RhNbSe₂Te₂ in Pm, #6 / HSE06+D3(BJ) (remark: doubtful: it includes the strain energy of another functional's geometry) / ΔE_f -0.65 eV per atom
(112̄0) Ir₂CoPt surface in R3m, #160, film 8.1 angstroms in thickness / HSE / calculated band gap E_g 0.00 eV
Hf2ZrTiS8 in Pm, sheet, 1 layer / PET-OMat-S (machine-learned potential) (remark: doubtful: it includes the strain energy of another functional's geometry) / ΔE_f -1.50 eV per atom
V₄Cr₄Mo in Cm, #8 / SevenNet-l3i5 (machine-learned potential) / G_Hill 51.14 GPa / modulus of elasticity (Hill average) 142.9 GPa / maximum phonon frequency at Γ (simulation cell) 292.4 cm^-1 / energy relative to the composition-weighted average of V₄Mo₅ and V₄Cr₅ in their C2/m forms 8.438 meV per atom / Hill-averaged Poisson ratio 0.397 / longitudinal wave velocity of the polycrystalline aggregate 6.380 km s⁻¹